First-principles data

HSE06 ΔSCF on r²SCAN+rVV10 geometries gives an In atom (in C2H6In; bonded to 2 C, and to O of the surface) of reacted InMe3 (split into C2H7InO (with OH from the slab, with no bond to the surface) and CH3 (on Si)) on OH/Si(111) (1 ML, atop) (areal coverage of 0.87 per square nanometer) (remark: not checked against measurements; an idealized termination; other products may be lower; less sure, as electrons probably drifted into a level that the hole pulls down) an In 3d5/2 core-level shift vs. In bonded to 3 C in gas-phase TMIn of -0.23 eV.
PBEsol ΔSCF on r²SCAN+rVV10 geometries gives a surface In atom (bonded to 3 P, and to As of the adsorbate; 0.5 Å below the adsorbate-free surface's top heavy atom) beside intact adsorbed AsH3 on bare InP(110) (coverage 0.68 per nm²) (remark: its lab check passed, but had no case like this) an In 3d5/2 BE shift from the substrate signal of 0.15 eV.
PBEsol ΔSCF on r²SCAN+rVV10 geometries gives an In atom (bonded to 3 Cl, and to O of the surface) of intact adsorbed InCl3 on α-quartz SiO2(0001) with a geminal silanol surface concentration of 9.7 × 10¹⁴ cm⁻² (areal coverage of 0.70 per square nanometer) (remark: not checked against measurements) an indium 3d5/2 core-electron binding energy shift (ΔCEBE) from In bonded to 3 Cl in gaseous InCl3 of -1.65 eV.
PBEsol ΔSCF on r²SCAN+rVV10 geometries predicts that an In atom (in C2H6In; bonded to 2 C, and to O of the surface) of the adsorbed product of the step InMe3 → InMe2* + Me* on Ru(0001) slab with an ordered (2×2) overlayer of O adatoms in threefold hcp positions (¼ monolayer) (areal coverage of 0.99 per square nanometer) (remark: not checked against measurements; the product may have lower forms) has a work-function-corrected In 3d5/2 core-level shift relative to In bonded to 3 C in gaseous InMe3 (adsorbate-free surface Φ added) of 0.09 eV.
PBEsol ΔSCF on r²SCAN+rVV10 geometries gives a surface In atom (bonded to 3 As, and to I of the adsorbate; 0.3 Å below the adsorbate-free surface's top heavy atom) beside reacted SiH2I2 (split into H2ISi (on As) and I (on In)) on bare In0.5Ga0.5As (110) substrate (areal coverage of 0.69 per square nanometer) (remark: its lab check passed, but had no case like this; the alloy is an ordered stand-in; other products may be lower) an In 3d5/2 BE shift from the substrate signal of 0.20 eV.
HSE06 ΔSCF on r²SCAN+rVV10 geometries gives an In atom (in C2H6In; bonded to 2 C, and to 2 O of the surface) of the adsorbed product of the step O-H* + InMe3 → O-InMe2* + CH4 on hydroxylated bixbyite In2O3(111) surface with 3.4 bridging OH groups per nm² (areal coverage of 0.56 per square nanometer) (remark: not checked against measurements; the product may have lower forms) an In 3d5/2 core-level shift vs. In bonded to 3 C in gas-phase TMIn of -1.73 eV.
HSE06 ΔSCF on r²SCAN+rVV10 geometries gives an In atom (in CH3In; bonded to C, and to C and Si of the surface) of reacted InMe3 (split into CH3In (on C and Si), CH3 (on Si) and CH3 (on C)) on unterminated 4H-SiC(11-20) surface (areal coverage of 0.93 per square nanometer) (remark: not checked against measurements; other products may be lower) an In 3d5/2 core-level shift vs. In bonded to 3 C in gas-phase TMIn of -1.00 eV.
HSE06 ΔSCF on r²SCAN+rVV10 geometries gives an In atom (in C2H6In; bonded to 2 C, and to 2 O of the surface) of the adsorbed product of the step O-H* + InMe3 → O-InMe2* + CH4 on GaN(0001) with 0.75 ML OH and 0.25 ML H2O together capping every top Ga atom (areal coverage of 0.95 per square nanometer) (remark: not checked against measurements; the slab has an unscreened polarization field; the surface is metastable, as it has a lower form; the product may have lower forms) an In 3d5/2 core-level shift vs. In bonded to 3 C in gas-phase TMIn of -0.86 eV.